Calculated properties

Task: estimate the r²SCAN+rVV10 result for the 193Ir nuclear gamma resonance (NGR) spectrum of Ba2IrInN (space group P4/mmm, no. 123).
Answer: quadrupole splitting (Ir) -9.04 mm/s, field gradient Vzz (Ir) -58.6 ×10²¹ V/m² and field gradient's asymmetry (Ir) 0.00

Q: What does r2SCAN meta-GGA give for the 197Au nuclear gamma resonance (NGR) spectrum of HfCuAu (space group I4mm, no. 107)?
A: The quadrupole splitting (Au) is -0.53 mm/s, the field gradient Vzz (Au) is -4.95 ×10²¹ V/m² and the field gradient's asymmetry (Au) is 0.00.

Task: estimate the r²SCAN with HSE06 band edges result for a Ti dopant on a Nb site in columbite-type MgNb2O6.
Answer: transition level above valence band (+1/-1) 1.31 eV and transition level below conduction band (+1/-1) 3.89 eV

Task: estimate the r²SCAN+rVV10 with HSE06 band edges result for F-43m BeS(111)A on F-43m BAs(111)B, fit 4 (remark: not checked against measurements).
Answer: conduction offset (film less substrate) 0.37 eV

Q: What does r²SCAN+SOC give for Zr3Mn (space group Cmcm, no. 63)?
A: The orbital moments (spins along a, Mn) is -0.004 μB and the orbital moments (spins along b, Mn) is -0.003 μB.

Q: What does r2SCAN meta-GGA give for Ca3F7 (space group C2/m, no. 12)?
A: The rms displacement along one axis at 0 K (Ca) is 0.049 Å and the rms displacement along one axis at 0 K (F) is 0.065 Å.

Q: What does r2SCAN meta-GGA give for Sc3IrGa5 (space group P-62m)?
A: The quadrupole coupling size (Ir) is 81.4 MHz and the highest NQR line (Ir) is 40.7 MHz.

Q: What does r2SCAN meta-GGA give for SrCrTeO6 (space group P312, no. 149)?
A: The rms displacement along one axis at 298 K (Sr) is 0.090 Å, the rms displacement along one axis at 298 K (Cr) is 0.072 Å, the rms displacement along one axis at 298 K (Te) is 0.068 Å and the rms displacement along one axis at 298 K (O) is 0.090 Å.

Q: What does r²SCAN+rVV10 with HSE06 band edges give for the cubic PbTe(100)/orthorhombic CdP2(010) heterointerface (remark: this method missed its lab check)?
A: The valence offset (film less substrate) is 0.07 eV and the conduction offset (film less substrate) is -1.82 eV.

Q: What does r²SCAN with HSE06 band edges give for interstitial H in Ruddlesden–Popper Ba3Sn2O7 (optimal growth conditions for forming the defect)?
A: The formation energy with Fermi level at valence band top (charge 0) is 1.79 eV.

Q: What does r²SCAN+SOC give for K2CrO3 (space group C2/c, no. 15)?
A: The orbital moments (spins along [0.64 0 1], Cr) is -0.027 μB.

Task: estimate the r²SCAN+U result for Ti2O3 (space group C2/c).
Answer: net moment 0.00 μB/atom

Task: estimate the r²SCAN with HSE06 band edges result for Sc on As's site in zircon-type ScAsO4 (space group I41/amd).
Answer: transition level above valence band (+3/+1) 1.56 eV and transition level below conduction band (+3/+1) 4.44 eV

Task: estimate the r2SCAN meta-GGA result for Sc4PtGa3 (space group Pmm2, no. 25).
Answer: field gradient Vzz (Pt) 22.7 ×10²¹ V/m² and field gradient's asymmetry (Pt) 0.16

Task: estimate the r²SCAN+rVV10 with HSE06 band edges result for P-3m1 SrMg2Bi2(0001) on F-43m GaAs(111)B (remark: this method missed its lab check).
Answer: valence offset (film less substrate) 0.23 eV

Task: estimate the r²SCAN+rVV10 with HSE06 band edges result for antisite Se on the Ge sublattice in Ge8Te7Se (space group R3m, no. 160) (at (0, 0, 0.5) on Wyckoff site 3a, growth optimized to form this defect).
Answer: formation energy with Fermi level in mid gap 1.04 eV

Task: estimate the r²SCAN+rVV10 with HSE06 band edges result for the orthorhombic TlI(010)/SiC(111)B [F-43m] heterointerface (remark: this method missed its lab check).
Answer: conduction offset (film less substrate) -0.24 eV

Q: What does r2SCAN meta-GGA give for La3Pd2PtIn3 (space group P-62m)?
A: The field gradient Vzz (Pt) is 4.74 ×10²¹ V/m² and the field gradient's asymmetry (Pt) is 0.00.

Q: What does r²SCAN with HSE06 band edges give for P vacancy in MoFe2P12 (space group Pbcn) (site 8d at 0.17 0.02 0.8)?
A: The transition level above valence band (0/-1) is 0.57 eV and the transition level below conduction band (0/-1) is 0.07 eV.

Q: What does r²SCAN+rVV10 with HSE06 band edges give for the rhombohedral GeSb2Te4(0001)/tetragonal Sr4As2O(101) heterointerface (remark: this method missed its lab check)?
A: The valence offset (film less substrate) is 0.19 eV and the conduction offset (film less substrate) is -1.43 eV.

Task: estimate the r²SCAN+SOC result for MnNi9Ga2 (space group P4/mmm, no. 123).
Answer: magnetic anisotropy constant -0.11 MJ/m³ and magnetic anisotropy energy -0.016 meV per magnetic atom

Task: estimate the r2SCAN meta-GGA result for BaSrFe4O8 (space group P-31m, no. 162).
Answer: slowest magnon speed 2.8 km/s

Q: What does r²SCAN+SOC give for CoRh4CuGa2 (space group P4/mmm, no. 123)?
A: The magnetic anisotropy constant is -0.24 MJ/m³ and the magnetic anisotropy energy is -0.16 meV per magnetic atom.

Task: estimate the r2SCAN meta-GGA result for HfIr2 (space group I41/amd, no. 141).
Answer: field gradient Vzz (Hf) -4.53 ×10²¹ V/m², field gradient's asymmetry (Hf) 0.07, quadrupole coupling size (Hf) 369 MHz and highest NQR line (Hf) 79.0 MHz